WMo2B2 (Cmmm, #65) | r2SCAN | magnetic moment per atom: 0.00 μ_B/atom
(021) LiV7As8 surface (C2/m, #12) | r2SCAN | E_vac − E_F: 4.96 eV
SeO2 (Cmce), no spin | r2SCAN+rVV10 | calculated density: 3.77 g/cm³ | cohesive energy E_c: 3.52 eV per atom; vs measured: SeO2 (selenolite, P42/mbc): density = 4.162 g/cm³
NaRuO(SO4) (C2/c, #15) | r2SCAN | calculated density: 4.22 g/cm³ | cohesive energy E_c: 4.45 eV per atom
Mn2O(AsO4) (C2/c) | r2SCAN+U | calculated density: 4.43 g/cm³ | energy above the convex hull of competing phases: 34 meV per atom
BaTi4Cu2 (Cmmm, #65) | r2SCAN | formation energy from the elements: -0.08 eV per atom
LuVBi2 (P4/nmm) | r2SCAN+rVV10 | volume per atom: 29.2 A^3/atom
Th2TaIr5O2 (I4/mmm, #139) | r2SCAN | bulk modulus B: 206 GPa
Sr2FeH6 (Fm-3m, #225) | r2SCAN | volume per atom: 11.3 A^3/atom
Ba2V5As5 (I4/m, #87) | r2SCAN | bulk modulus B: 51 GPa
AgS (Cmce, #64) | r2SCAN+rVV10 | calculated density: 5.63 g/cm³ | cohesive energy E_c: 3.16 eV per atom
Be6SiC4 (P-4m2, #115) | r2SCAN | calculated density: 2.66 g/cm³ | energy above the convex hull of competing phases: 33 meV per atom | cohesive energy E_c: 5.52 eV per atom